Ca3Ga5 in Cmcm, electrons | r²SCAN + spin-orbit coupling (remark: The undoped crystal's own electrons and holes change the coefficient by 10 μV/K or more up to 10²¹ per cm³ at 300 K, up to 10²¹ at 600 K and up to 10²¹ at 900 K, and the second set's often at heavier doping and lower temperature too. Those values, of which some even have their sign reversed, hang on the overlap, and on giving electrons and holes the same relaxation time. r2SCAN can close a real gap. HSE06 gives these bands no gap) | S at carrier concentration 1e+18 cm⁻³ and T = 900 K 20 μV K⁻¹ | S at carrier concentration 1e+19 cm⁻³ and T = 900 K 20 μV K⁻¹ | S at carrier concentration 1e+20 cm⁻³ and T = 900 K 20 μV K⁻¹ | S at carrier concentration 1e+21 cm⁻³ and T = 900 K 24 μV K⁻¹
Ge3TeSe2 in P21/m, holes | HSE06 + spin-orbit coupling | S at carrier concentration 1e+18 cm⁻³ and T = 900 K -123 μV K⁻¹ | S at carrier concentration 1e+19 cm⁻³ and T = 900 K 134 μV K⁻¹ | S at carrier concentration 1e+20 cm⁻³ and T = 900 K 185 μV K⁻¹ | S at carrier concentration 1e+21 cm⁻³ and T = 900 K 55 μV K⁻¹
Pd5GaAs in P4/mmm, #123, free holes | r²SCAN + spin-orbit coupling (remark: The undoped crystal's own electrons and holes change the coefficient by 10 μV/K or more up to 10²⁰ per cm³ at 300 K, up to 10²¹ at 600 K and up to 10²¹ at 900 K, and the second set's often at heavier doping and lower temperature too. Those values hang on the overlap, and on giving electrons and holes the same relaxation time. r2SCAN can close a real gap) | S at carrier concentration 1e+18 cm⁻³ and T = 900 K 9 μV K⁻¹ | S at carrier concentration 1e+19 cm⁻³ and T = 900 K 10 μV K⁻¹ | S at carrier concentration 1e+20 cm⁻³ and T = 900 K 11 μV K⁻¹ | S at carrier concentration 1e+21 cm⁻³ and T = 900 K 20 μV K⁻¹
beta-Lu2Si2O7, electron carriers | HSE06 + spin-orbit coupling | S at carrier concentration 1e+18 cm⁻³ and T = 900 K -540 μV K⁻¹ | S at carrier concentration 1e+19 cm⁻³ and T = 900 K -344 μV K⁻¹ | S at carrier concentration 1e+20 cm⁻³ and T = 900 K -161 μV K⁻¹
W2MoSe4S2 in P3m1, #156, free holes | HSE06 + spin-orbit coupling | S at carrier concentration 1e+18 cm⁻³ and T = 900 K 376 μV K⁻¹ | S at carrier concentration 1e+19 cm⁻³ and T = 900 K 364 μV K⁻¹ | S at carrier concentration 1e+20 cm⁻³ and T = 900 K 188 μV K⁻¹ | S at carrier concentration 1e+21 cm⁻³ and T = 900 K 88 μV K⁻¹
Ta12WO33 in C2, #5, free holes | r²SCAN + spin-orbit coupling (remark: The holes are so heavy that they may hop rather than move in bands, which the calculation assumes) | S at carrier concentration 1e+18 cm⁻³ and T = 900 K 734 μV K⁻¹ | S at carrier concentration 1e+19 cm⁻³ and T = 900 K 536 μV K⁻¹ | S at carrier concentration 1e+20 cm⁻³ and T = 900 K 336 μV K⁻¹ | S at carrier concentration 1e+21 cm⁻³ and T = 900 K 118 μV K⁻¹
Pd2In2O7 pyrochlore, free holes | r²SCAN + spin-orbit coupling | S at carrier concentration 1e+18 cm⁻³ and T = 900 K 854 μV K⁻¹ | S at carrier concentration 1e+19 cm⁻³ and T = 900 K 655 μV K⁻¹ | S at carrier concentration 1e+20 cm⁻³ and T = 900 K 458 μV K⁻¹ | S at carrier concentration 1e+21 cm⁻³ and T = 900 K 264 μV K⁻¹
BaZrGe2O7 in C2, #5, electron carriers | HSE06 + spin-orbit coupling | S at carrier concentration 1e+18 cm⁻³ and T = 900 K -551 μV K⁻¹ | S at carrier concentration 1e+19 cm⁻³ and T = 900 K -354 μV K⁻¹ | S at carrier concentration 1e+20 cm⁻³ and T = 900 K -173 μV K⁻¹ | S at carrier concentration 1e+21 cm⁻³ and T = 900 K -71 μV K⁻¹
CsSbClF3 in I-42m, #121, free holes | HSE06 + spin-orbit coupling | S at carrier concentration 1e+18 cm⁻³ and T = 900 K 691 μV K⁻¹ | S at carrier concentration 1e+19 cm⁻³ and T = 900 K 492 μV K⁻¹ | S at carrier concentration 1e+20 cm⁻³ and T = 900 K 292 μV K⁻¹ | S at carrier concentration 1e+21 cm⁻³ and T = 900 K 78 μV K⁻¹
Ba2(NO3)(OH)3 in P-62m, #189, electron carriers | HSE06 + spin-orbit coupling (remark: The electrons are so heavy that they may hop rather than move in bands, which the calculation assumes) | S at carrier concentration 1e+18 cm⁻³ and T = 900 K -791 μV K⁻¹ | S at carrier concentration 1e+19 cm⁻³ and T = 900 K -592 μV K⁻¹ | S at carrier concentration 1e+20 cm⁻³ and T = 900 K -394 μV K⁻¹ | S at carrier concentration 1e+21 cm⁻³ and T = 900 K -195 μV K⁻¹
PbZrO3 in Pba2, #32, electron carriers | HSE06 + spin-orbit coupling | S at carrier concentration 1e+18 cm⁻³ and T = 900 K -618 μV K⁻¹ | S at carrier concentration 1e+19 cm⁻³ and T = 900 K -421 μV K⁻¹ | S at carrier concentration 1e+20 cm⁻³ and T = 900 K -229 μV K⁻¹ | S at carrier concentration 1e+21 cm⁻³ and T = 900 K -74 μV K⁻¹
La4Te3S4 in C2/m, #12, free holes | r²SCAN + spin-orbit coupling | S at carrier concentration 1e+18 cm⁻³ and T = 900 K 744 μV K⁻¹ | S at carrier concentration 1e+19 cm⁻³ and T = 900 K 545 μV K⁻¹ | S at carrier concentration 1e+20 cm⁻³ and T = 900 K 347 μV K⁻¹ | S at carrier concentration 1e+21 cm⁻³ and T = 900 K 147 μV K⁻¹